compound & symmetry & system & method & remark & result \\
\hline
monoclinic IGZO & No. 10 & O-site S, ordered cation sublattice, most stable configuration taken separately for each charge state & hybrid DFT (HSE06) & not checked against measurements & change in formation energy at a hydrostatic volume change of -1.5% (charge 0) 236 meV; change in formation energy at a hydrostatic volume change of +1.5% (charge 0) -226 meV; change in formation energy at -2% biaxial strain in the (001) plane (charge 0) 28 meV; change in formation energy at +2% biaxial strain in the (001) plane (charge 0) -20 meV; change in formation energy at -1% strain under uniaxial stress along [100] (charge 0) 6 meV; change in formation energy at +1% strain under uniaxial stress along [100] (charge 0) -7 meV \\
amorphous Si3N4 with 4.3 NH2 and 4.3 NH per nm² & - & surface N atom (bonded to 2 H and Si, and to Hf of the adsorbate; donating an H bond to N; level with the adsorbate-free surface's top heavy atom) beside the adsorbed product of the step N-H* + HfCl4 → N-HfCl3* + HCl, coverage 0.86 per nm² & r2SCAN on r2SCAN+rVV10 geometries & one small patch, and a learned potential made the glass; the surface is metastable, as it has a lower form; the product may have lower forms & Bader charge of N (ground state) -1.67 e; Bader charge of N (with the core hole, counting its charge) -1.45 e \\
silanol-terminated SiO2(101) in the α-cristobalite structure, α_OH = 4.9 OH/nm² (single silanols only) & - & reaction O-AlMeCl* + H2O + H2O → O-AlCl(OH)* + CH4 + H2O (co-reactant's ligand exchange; following O-H* + AlMe2Cl → O-AlMeCl* + CH4; the grafted Al is bonded to one O and one OH of the surface), surface cell area 1.63 nm² & transition-state theory on ωB97M-V//r2SCAN+rVV10 & r2SCAN+rVV10 missed its lab check on barriers & log10 of the rate constant of crossing the barrier in s⁻¹ (from the adsorbed state, 100 °C) -2.7; log10 of the rate constant of crossing the barrier in s⁻¹ (from the adsorbed state, 200 °C) 0.4; log10 of the rate constant of crossing the barrier in s⁻¹ (from the adsorbed state, 300 °C) 2.4; log10 of the rate constant of crossing the barrier in s⁻¹ (from the adsorbed state, 400 °C) 3.8 \\
4H-SiC & P63mc & interstitial Fe, 4H polytype, charge -1, spin 1/2, about C1 symmetry, nucleus: Si with 4 C at 1.88 to 2.00 Å and 1 Fe at 2.22 Å, 2.22 Å from the atom with the most spin & hybrid DFT (HSE06) & - & net spin on the atom (in its Voronoi cell) -0.006 electrons; net s spin on the atom (in its PAW sphere) -0.001 electrons; net p spin on the atom (in its PAW sphere) 0.004 electrons; net d spin on the atom (in its PAW sphere) -0.003 electrons \\
wurtzite AlN & P63mc & B on Al's site next to a vacancy of Al, charge 0, spin 3/2, about C1 symmetry, nucleus: Al with 4 N at 1.86 to 1.91 Å, 5.28 Å from the atom with the most spin & r2SCAN on HSE06 geometries & - & net spin on the atom (in its Voronoi cell) -0.002 electrons \\
reaction cyclo[CH2CH2CH2CHCHCH]* → chd* + H* on Si-terminated Mo3Si(110) & - & chd: 1,3-cyclohexadiene & r2SCAN+rVV10//rev-vdW-DF2 & the same calculation in rev-vdW-DF2 missed its lab check & activation barrier from the adsorbed reactant 1.12 eV \\
isolated slab with 8 metal-atom layers built from bulk Fm-3m HfO2 in the (100) orientation & - & uncovered surfaces, symmetry kept fixed & one-shot HSE06 on r2SCAN+rVV10 orbitals and geometries & not checked against measurements; keeps its phase only while its symmetry is held; the k-mesh can miss a band edge & ionisation energy (mean of both faces) 7.62 eV; electron affinity (mean of both faces) 3.92 eV; calculated band gap (counting any surface states) 3.71 eV \\
the reaction C2H4* → CH2CH* + H* on Ni-terminated δ-Ni2Si(100) (axes b < a < c) & - & - & r2SCAN+rVV10//rev-vdW-DF2 & the same calculation in rev-vdW-DF2 missed its lab check & activation barrier from the adsorbed reactant 0.90 eV; energy of the transition state relative to the gas-phase reactant -0.63 eV \\
polar orthorhombic (Pca21) Hf0.5Zr0.5O2 with Sc on 6.25% of the cation sites and compensating vacancies on 1.56% of the O sites & - & polar-phase (001) in-plane lattice, ε_∥ = -3%, this phase in its lowest-energy epitaxial orientation, single quasirandom Hf15Zr15Sc2O63 supercell & HSE06 on r2SCAN+rVV10 geometries & not checked against measurements & calculated band gap (counting any defect levels) 5.06 eV \\
gas-phase reaction Si(NMe2)3(OEt) → Si(NMe2)3 + OEt & - & - & PBE0-D3(BJ) & not checked against measurements & bond dissociation enthalpy at 298 K 474.4 kJ/mol; reaction entropy at 298 K and 1 bar 217 J/(mol K) \\
elementary step Co(CO)3(NO)* → Co(CO)3* + NO* over the Si termination of CoSi2(111) in the presence of preadsorbed oxygen (2.7 atoms/nm²) & - & 1.12 nm² surface supercell & RPBE//rev-vdW-DF2 & this method puts whole depositions too far uphill; the surface itself rearranges & reaction energy (each species adsorbed separately) -1.25 eV \\
gas-phase reaction Mo(EtCp)(CO)2(NO) + NH3 → Mo(NH2)(CO)2(NO) + EtCpH & - & - & ωB97M-V//PBE0-D3(BJ) & not checked against measurements; the saddle lies below the separated products; the barrier from the reactants' complex may be much higher & activation enthalpy at 298 K (one step, from separated reactants) 179.7 kJ/mol; Gibbs energy of activation at 298 K and 1 bar (one step, from separated reactants) 225 kJ/mol; Gibbs energy of activation at 500 K and 1 bar (one step, from separated reactants) 256 kJ/mol; Gibbs energy of activation at 700 K and 1 bar (one step, from separated reactants) 287 kJ/mol \\
coherent, periodic multilayer of rock-salt-type MgO and BeO with layers parallel to (110) & - & 7 and 1 cation planes in turn, stress-free, space group Pm, pseudocubic axes a ≤ b & r2SCAN+rVV10 & not checked against measurements & lattice constant a 4.154 Å; lattice constant b 4.154 Å; lattice constant c 4.205 Å; volume per formula unit 18.14 Å³; largest deviation of a cell angle from 90° 0.8 degrees \\
CHOH adsorbate on Ru(0001) precovered with ethylcyclopentadienyl at an areal density of 1.3 nm⁻² & - & 1.59 nm² surface supercell & rev-vdW-DF2 & this method missed its lab check on clean surfaces; an adsorbed state may be short-lived; the clean surface's cell may differ in width & change in adsorption energy from the clean surface (positive if weaker) 0.13 eV \\
reaction MoCp(CO)2(NO)* → Mo(cyclo[CCHCHCHCH])(CO)2(NO)* + H* on Mo(110) & - & - & rev-vdW-DF2 & this method missed its lab check; it probably has a faster way to split & activation barrier from the adsorbed reactant 2.00 eV; energy of the transition state relative to the gas-phase reactant -4.14 eV \\
aqueous cleavage of the Ti-N bond of Ti(OH)3-NHTi(OH)3 (a cluster model of the oxidised surface of a nitride of Ti) by two HF & - & explicit solvation by 3 extra waters, 1 molar etchant in preassociated form, bond from metal to entering group formed first & ωB97M-V/SMD//B3LYP-D4 & this method missed its lab check; no saddle was found, so a constrained structure stands in for it; includes the metal's uptake of water; the metal may hold too few waters; forms with a further bridge, which can be much lower, were left out & electronic energy of the third transition state relative to the separated reactants (Ti-N breaks) -142.0 kJ/mol \\